{"compound": "Hf4LiN5", "space_group": "I4/m", "method": "r²SCAN+rVV10", "enthalpy of formation [eV atom⁻¹]": -1.93}
{"compound": "Mg8Cd8O15Te", "space_group": "P1", "method": "r²SCANh", "enthalpy of formation [eV atom⁻¹]": -1.84}
{"compound": "BiIn2As", "space_group": "I-42d", "method": "r²SCAN+rVV10", "enthalpy of formation [eV atom⁻¹]": -0.18}
{"compound": "Ga11LaSr2O20", "space_group": "Cm", "method": "r²SCAN+rVV10", "enthalpy of formation [eV atom⁻¹]": -2.42}
{"compound": "Pd2Ca2Si", "space_group": "C2/c", "method": "r²SCAN+rVV10", "enthalpy of formation [eV atom⁻¹]": -0.79}
{"compound": "MnY7Lu8O24", "space_group": "C2/m", "method": "r²SCAN0", "enthalpy of formation [eV atom⁻¹]": -3.67}
{"compound": "Co2NiGe2", "space_group": "Pmma", "method": "r2SCAN meta-GGA", "enthalpy of formation [eV atom⁻¹]": -0.12}
{"compound": "La3TlO6", "space_group": "Ia-3", "method": "HSE06 hybrid DFT", "enthalpy of formation [eV atom⁻¹]": -2.74}